First-principles data

Formula	Space group	System	Theory	Remark	Result
the aqueous cleavage of the Si-O bond of Si(CH3)3-OSi(OH)3 (a cluster model of a silylated oxide or low-k film) by H3PO4 with H3O⁺	-	3 further explicit waters, etchant at 1 mol/L, its parts already together, direct path with no adduct	ωB97M-V/C-PCM//B3LYP-D4	this method missed its lab check	relative Gibbs energy of the pre-reactive complex (25 °C, separated reactants as zero) 36.0 kJ mol⁻¹; Gibbs energy of activation Δ‡G at 25 °C referenced to the separated reactants (Si–O bond making and breaking, 2 hydrogen transfers) 109.0 kJ mol⁻¹; relative free energy of the product complex (PC) at 25 °C, with the sum of the isolated reactants set to zero 29.7 kJ mol⁻¹
non-crystalline In–Ga–Zn oxide with [In]:[Ga]:[Zn] = 2:3:1	-	hydroxyl's H at interstitial H (charge +1)	r2SCAN	such values missed their lab check, which had only other elements; a learned potential made the glass; some sites aren't minima in HSE06; some sites include a lasting rearrangement of the glass	magnitude of the ²H quadrupole coupling constant C_Q (e²qQ/h), mean of 6 sites whose O bonds to 3 In 0.237 MHz; site-averaged ²H NMR quadrupolar coupling magnitude C_Q (9 sites whose oxygen is bonded to 1 indium and 1 gallium neighbours) 0.233 MHz; site-averaged ²H NMR quadrupolar coupling magnitude C_Q (3 sites whose oxygen is bonded to 1 indium and 2 gallium neighbours) 0.218 MHz; size of the quadrupole coupling C_Q of ²H (mean over the 4 sites where its O is bonded to 1 In, 1 Ga and 1 Zn) 0.238 MHz
CuAl	C2/m	interstitial N next to a vacancy of Cu, vacancy on the 2a Cu site, cell with β = 125°	PBEsol	not checked against measurements; a lower pair with a displaced host atom isn't counted	ΔE_f relative to the most stable N site (Cu-rich limit set by E_f = 0 for a native defect) 0.68 eV; ΔE_f relative to the most stable N site (Al-rich limit set by E_f = 0 for a native defect) 0.68 eV; ΔE_f relative to the most stable N site (midpoint chemical potentials) 0.68 eV
interstitial Ga near the a-SiO2/a-InGaZnO4 interface (model 2)	-	2.3 Å into the amorphous SiO2 from interface 2, bonded to 5 O at charge +3, bonded to 1 O at charge +1, Fermi level at the VBM of amorphous InGaZnO4, against α-Ga	HSE06	one site in one model; its depth differs with its charge; a hybrid's energy for a metal is a doubtful reference; not checked against measurements	formation energy for a defect charge of +2 -3.96 eV
amorphous ternary oxide containing indium and zinc in a mole ratio of 1 to 5	-	O atom (bonded to 4 Zn at 1.96 to 2.16 Å), defect-free, quenched sample 4	r2SCAN	such values missed their lab check; a learned potential made the glass	C_Q(¹⁷O) 2.28 MHz; quadrupolar asymmetry 0.48
amorphous ternary oxide containing gallium and zinc in a mole ratio of 2 to 1	-	O atom (neighbours Ga at 1.86 Å (which has 4 O), Ga at 1.92 Å (5 O), Zn at 1.97 Å (5 O), Zn at 2.16 Å (3 O); 3.04 Å from the defect) at an O vacancy with one H 2.0 Å away (charge -1; as H on metal; the missing O was bonded to 2 Ga and 2 Zn; the metals nearest to the vacant site are Ga at 1.5 Å, Zn at 1.6 Å, Ga at 2.0 Å, Zn at 2.7 Å and Zn at 2.8 Å)	HSE06 on r2SCAN geometries	such values missed their lab check; a learned potential made the glass; metals trap two of the electrons; the sign means little, as η is near 1	C_Q(¹⁷O) -2.39 MHz; quadrupolar asymmetry 0.98
SnF4(001) surface	-	top Sn atom (originally bonded to 6 F) carrying 4 Br (the surface has 4 F fewer), 1.65 nm² cell	r2SCAN+rVV10	a state may be metastable	Bader atomic charge of Sn 2.02 e; Q_Bader(ligands, total) -1.56 e; displacement of the Sn atom away from the surface 1.67 Å; smallest bond length linking the tin atom to the surface 2.11 Å; residual coordination number of the Sn atom to the surface 2
cadmium telluride	-	P_Te defect, in the growth that favours it most, with chemical potentials relative to the elements of -0.24 eV for P and -0.99 eV for Te	r2SCAN+rVV10 with HSE06 band edges	not checked against measurements	charge-state +1 formation energy (E_F at the VB maximum) 1.47 eV; charge-state -1 formation energy (E_F at the VB maximum) 1.34 eV; ΔH_f (E_F = E_VBM + E_g/2) 0.55 eV
molybdenum disilicide	I4/mmm, tetragonal	V_Si defect	PBEsol + transition-state theory with r2SCAN vibrations	the same calculation in r2SCAN missed its lab check on diffusion in compounds	log10 of the defect diffusion coefficient along the c axis in cm²/s at 300 °C -11.9
Bi at the coincidence interface of Cu(111) with Ta-terminated rock-salt TaN(111)	-	substituting on the most open Cu site, one solute atom per 0.72 nm², matched at 13:9 surface cells, rotated by 13.9°, TaN strained by -2.3% and -2.3%	r2SCAN	not checked against measurements; an idealized interface, with no sites tried inside the TaN; the partner has distorted	energy change on moving the solute from a substitutional site in bulk Cu to the segregation site -0.11 eV
polar Pca2₁ HfO2 with cation-site fractions of 3.12% La and 3.12% P	-	stress-free, one quasi-random Hf30LaPO64 cell	r2SCAN	not checked against measurements	unit-cell parameter a 5.271 Å; unit-cell parameter b 5.046 Å; c-axis lattice constant 5.097 Å
single Ir adatom at an A step (with a square microfacet) of fcc Co(111)	-	-	transition-state theory on RPBE	the same calculation in r2SCAN+rVV10 missed its lab check on barriers	jump rate per path over the step edge to the lower terrace at 25 °C 4.6e-05 s⁻¹; jump rate per path over the step edge to the lower terrace at 100 °C 0.10 s⁻¹; jump rate per path over the step edge to the lower terrace at 250 °C 670 s⁻¹; jump rate per path over the step edge to the lower terrace at 400 °C 87000 s⁻¹